r²SCAN+rVV10 predicts that Bi$_{2}$InSbSTe$_{5}$ (space group Pm) has a calculated energy band gap of 0.40 eV.